| Crystal | Space group | Case | Theory | Remark | Result |
|---|---|---|---|---|---|
| monoclinic HfO2(001) film on an amorphous SiO2 substrate | - | Hf atom (bonded to 6 O at 1.94 to 2.20 Å; 2.1 Å from the defect's centre; 1.2 Å into the monoclinic HfO2 from the interface) at an O vacancy with added 2 H (charge +4; 1.6 Å into the monoclinic HfO2 from the interface) in a stack | r2SCAN ΔSCF on HSE06 geometries | atoms' shifts narrowly missed their lab check; one small model of the interface; the passivant doesn't stay bonded at the defect; a final state kept from drawing electrons into an empty level; the frozen core made Hf's shifts 21% too large in test molecules | core-level Hf 4f binding-energy shift (relative to the mean line inside the monoclinic HfO2 without the defect) 2.34 eV |
| TiN(001)/a-HfO2/TiN(001) (+5.2 O/nm²) | - | Hf atom (bonded to 7 O at 2.03 to 2.82 Å; 3.0 Å from the defect's centre; 2.8 Å into the amorphous HfO2 from the electrode's outer plane) at F on N's site (in the electrode's outer plane) in a stack | r2SCAN ΔSCF | atoms' shifts narrowly missed their lab check; one small model of the interface; the stack has a lower, rebuilt form; includes a wider rearrangement of the stack; atoms move off their sites; a final state screened by an electron from the metal, up to 1 eV under the poorly screened one; the frozen core made Hf's shifts 21% too large in test molecules | core-level Hf 4f binding-energy shift (relative to the same atom without the defect) 0.02 eV |
| HfZrO4 | Pc | complex of a vacancy on the O sublattice and a H interstitial defect (V_O–H_i), polar orthorhombic phase, Hf and Zr in alternate (001) planes, charge -3, on the O site with 2 Zr at 2.04 to 2.16 Å and 1 Hf at 2.13 Å, atom: Hf with 1 H at 2.04 Å and 6 O at 2.04 to 2.22 Å, 2.0 Å from the defect | HSE06 ΔSCF on r2SCAN geometries | such values missed their lab check, which had only other elements; the frozen core may make Hf's shifts 10 to 20% too large; less sure, as charge may have moved towards the hole | core-level Hf 4f binding-energy shift (relative to the perfect crystal) -0.72 eV |
| baddeleyite-type HfO2 | - | complex of S on the O site and a vacancy on the O sublattice (SO–VO), charge 0, on the O site with 3 Hf at 2.04 to 2.14 Å, atom: Hf with 5 O at 2.03 to 2.32 Å and 1 S at 2.36 Å, 2.2 Å from the defect | PBEsol ΔSCF on r2SCAN geometries | such values missed their lab check, which had only other elements; the frozen core may make Hf's shifts 10 to 20% too large | core-level Hf 4f binding-energy shift (relative to the perfect crystal) -0.93 eV |